tetragonal CuAlS2(110)/rhombohedral GeTe(11-20) by r2SCAN+rVV10 with HSE06 band edges => valence band lineup (CuAlS2 measured from GeTe) -0.781 eV, conduction band lineup (CuAlS2 measured from GeTe) 1.65 eV
β-Mn-type Mo3Al2C(100)/bcc Ta(100), fit 2 by r2SCAN+rVV10 => work per unit area to separate the interface into two free surfaces 5.34 J m-2, closest atomic contact across the interface 2.27 angstrom, work function of Mo3Al2C minus that of Ta 0.493 eV
a-SnO2/GaN insulator-semiconductor interface by r2SCAN meta-GGA (remark: a learned potential made the glass) => volumetric mass density of the gate dielectric 6.07 g cm⁻³, optical permittivity of the dielectric 4.12
2D heterostructure Bi2Te2Se/BiBrTe by r2SCAN+rVV10 with HSE06 band edges => conduction band lineup (Bi2Te2Se measured from BiBrTe) -0.457 eV
rhombohedral Ba2PCl(10-14)/cubic Si(110), fit 2 by r2SCAN+rVV10 with HSE06 band edges => valence band lineup (Ba2PCl measured from Si) -0.980 eV, conduction band lineup (Ba2PCl measured from Si) -0.281 eV
CuPd(110) on top of BaO-ended cubic perovskite-type BaZrO3(001) by r2SCAN+rVV10 (remark: this method failed a lab check: a work of adhesion's change between two substrates) => reversible work per unit area to separate the interface into two free surfaces 1.07 J m-2, min(W_sep, 2γ_metal) 1.07 J m-2, θ_c 117 degrees
cubic FeNi3(111) on top of rhombohedral MgTiO3(0001) by r2SCAN+rVV10 with HSE06 band edges (remark: this method failed a lab check: a barrier's change between two metals on one substrate) => n-type Schottky barrier height 1.49 eV, p-type Schottky barrier height 3.78 eV
Sn(100) on SiO2(110) (rutile structure) by r2SCAN+rVV10 (remark: this method failed a lab check: a work of adhesion's change between two substrates) => reversible work per unit area to separate the interface into two free surfaces 0.600 J m-2, min(W_sep, 2γ_metal) 0.597 J m-2, θ_c 89.7 degrees [measured: Sn on SiO2: work of adhesion 0.198 J/m² (1423 K, liquid metal, no Ti added, contact angle)]
Fd-3m Ge(100) on P63/mmc MoSe2(0001) by r2SCAN+rVV10 with HSE06 band edges => valence band lineup (Ge measured from MoSe2) 0.911 eV, conduction band lineup (Ge measured from MoSe2) 0.180 eV
tetragonal TiAl(110)/cubic GaAs(100) by r2SCAN+rVV10 => closest atomic contact across the interface 2.53 angstrom, interfacial dipole shift -1.60 eV
cubic Si(110)/trigonal SiO2(10-10) by r2SCAN+rVV10 => closest atomic contact across the interface 1.63 angstrom
P63mc MgTe(11-20) on Fd-3m Si(100) by r2SCAN+rVV10 with HSE06 band edges => valence band lineup (MgTe measured from Si) -1.41 eV, conduction band lineup (MgTe measured from Si) 0.591 eV